| Compound | System | Theory | Remark | Result |
|---|---|---|---|---|
| elementary step Co(PF3)4* + * → Co(PF3)3* + PF3* on Si-terminated CoSi2(111) | - | r2SCAN+rVV10//rev-vdW-DF2 | this method puts whole depositions too far uphill; the surface itself rearranges | reaction energy relative to isolated adsorbed species, without coadsorbate interactions -2.23 eV |
| Si0.5Ge0.5(100)-(2×1) with one F per dimer atom | etch step H(g) → H (on its neighbour Si), with the surface's Ge-Si parted (the first reaction of H• near the Ge-Si back bond of (*Si)2(*SiF)GeF), at a site where one Si atom starts bonded to Si at 2.35, Ge at 2.39, Ge at 2.40, Ge at 2.40 Å, 1.22 nm² cell | r2SCAN+rVV10 | not checked against measurements; one random arrangement of the alloy | reaction energy with the separated reactants as the zero of energy -1.24 eV |
| dissociation of adsorbed SiCl2SiCl3 into adsorbed SiCl3 and SiCl2 on Si-terminated hexagonal MoSi2(10-11) | - | optB88-vdW//rev-vdW-DF2 | not checked against measurements | reaction energy relative to isolated adsorbed species, without coadsorbate interactions -0.75 eV |
| SiI2N(CH3)2* decomposition to N(CH3)2* and SiI2* over the Si-terminated (210) facet of TiSi (lattice parameters ordered b < c < a) | - | optB88-vdW//rev-vdW-DF2 | not checked against measurements; a bond is so stretched that an adsorbate may be little more than its pieces | reaction energy relative to isolated adsorbed species, without coadsorbate interactions 0.26 eV |